At the ωB97X-D3(BJ) level, the oxidative addition reaction Ni(CO)3 + SiH4 → NiH(SiH3)(CO)3 in the gas phase (remark: a species has a lower, rearranged form) shows a q(Ni) (Hirshfeld, product) of -0.07 e.